Simulation summary

Task: estimate the r2SCAN result for a neutral Sb_In center in rhombohedral Ga3InN2Sb2 (R3m, no. 160) (32-atom supercell, elemental reference states).
Answer: E_f 1.46 eV

Q: What does r²SCAN+SOC give for a neutral In-on-Se antisite in Zr4InC2Se (P-6m2) (32-atom cell, from the pure elements)?
A: The E_f is 4.04 eV.

Q: What does PBEsol give for a neutral Co-on-Si antisite (site 2 of 3) in Co2WSi3 (P-4m2) (24-atom cell, from the pure elements)?
A: The E_f is 2.83 eV.

Task: estimate the PBEsol result for a neutral Au_In center in hexagonal Au3Cu2In3Pd (P-62m, no. 189) (27-atom supercell, elemental reference states).
Answer: E_f 0.07 eV

Q: What does r²SCAN+D4 give for a neutral Si_Bi center in a sheet of BiSiTe3 (30-atom supercell, elemental reference states)?
A: The E_f is 1.53 eV.

Q: What does rMS-RPBEl give for a neutral V_Se center (next to 2 Mo and 1 Nb) in a sheet of MoNbSe4 (36-atom supercell, elemental reference states) (remark: doubtful: it includes the strain energy of another functional's geometry)?
A: The E_f is 2.31 eV.

Task: estimate the PBEsol result for a neutral Sn_Mg center in hexagonal Mg2RuSn (P63/mmc, no. 194) (32-atom supercell, elemental reference states).
Answer: E_f -0.34 eV

Task: estimate the r²SCAN+D3(BJ) result for a neutral v_S center in rhombohedral CSV2 (R-3m, no. 166) (28-atom supercell, elemental reference states).
Answer: E_f 2.57 eV

Q: What does r2SCAN give for a neutral V_Au center (10-fold site) in orthorhombic AlAu2 (Cmc21, no. 36) (36-atom cell, Al-rich growth conditions)?
A: The E_f is 0.22 eV.

Q: What does r²SCAN+rVV10 give for a neutral Y-on-Co antisite (next to 1 Co) in Y3Co3In (Cmcm) (42-atom cell, from the pure elements) (remark: doubtful: it includes the strain energy of another functional's geometry)?
A: The E_f is 1.29 eV.

Q: What does r2SCAN give for a neutral V_Ir center in monoclinic Ge2Ir (C2/m, no. 12) (36-atom cell, Ge-rich growth conditions)?
A: The E_f is 1.24 eV.

Task: estimate the r2SCAN result for a neutral V_Br center (2-fold site) in triclinic Br4CaTl2 (P-1, no. 2) (35-atom supercell, elemental reference states) (remark: doubtful: it includes the strain energy of another functional's geometry).
Answer: E_f 3.96 eV

Task: estimate the r2SCAN result for a neutral S_P center in orthorhombic cobalt phosphosulfide (Pmn21, no. 31) (24-atom supercell, elemental reference states).
Answer: E_f 0.78 eV

Q: What does PBEsol give for a neutral V_Mn center (next to 12 Ni) in tetragonal CoMn2Ni5 (P4/mmm, no. 123) (32-atom supercell, elemental reference states)?
A: The E_f is 2.24 eV.

Q: What does SevenNet-l3i5 (machine-learned potential) give for a neutral Ge_i center in tetragonal GeNb2Sb2Si (P-4m2, no. 115) (24-atom supercell, elemental reference states)?
A: The E_f is 2.83 eV.

Task: estimate the r2SCAN result for a neutral V_Ag center in rhombohedral AgSb3 (R-3m, no. 166) (52-atom cell, Sb-rich growth conditions).
Answer: E_f 0.81 eV

Task: estimate the AM05 result for a neutral V_Mg center (next to 3 Ir, 7 Mg and 4 Pd) in trigonal IrMg6Pd2 (P-3m1, no. 164) (36-atom supercell, elemental reference states) (remark: doubtful: it includes the strain energy of another functional's geometry).
Answer: E_f 0.13 eV

Task: estimate the PET-MAD-S 1.6 (machine-learned potential) result for a neutral Zr-on-La antisite in LaZrGe (P4/nmm) (24-atom cell, from the pure elements).
Answer: E_f 0.65 eV

Q: What does vdW-DF-C09 give for a neutral V_In center in rhombohedral In2Mg3Ni2 (R-3m, no. 166) (28-atom supercell, elemental reference states) (remark: doubtful: it includes the strain energy of another functional's geometry)?
A: The E_f is 2.10 eV.

Q: What does HSE06 give for a neutral V_Ir center in hexagonal Al3IrTa2 (P63/mmc, no. 194) (36-atom supercell, elemental reference states) (remark: doubtful: it includes the strain energy of another functional's geometry)?
A: The E_f is 3.64 eV.

Q: What does PBEsol give for a neutral P vacancy (site 3 of 5) in In2Al3P5 (Cm) (30-atom cell, from the pure elements) (remark: doubtful)?
A: The E_f is 2.65 eV.

Q: What does r2SCAN give for a neutral Sn_Rh center (site 1 of 3) in tetragonal Ga3Rh4SnSr2 (P-4m2, no. 115) (30-atom supercell, elemental reference states)?
A: The E_f is 1.56 eV.

Q: What does r2SCAN give for a neutral V_Ca center (4-fold site) in tetragonal Ca5Ge3 (I4/mcm, no. 140) (32-atom cell, Ge-rich growth conditions)?
A: The E_f is 1.04 eV.

Q: What does r2SCAN give for a neutral Mg interstitial in Mg3Cd5S6Se2 (Cm) (32-atom cell, from the pure elements)?
A: The E_f is 1.70 eV.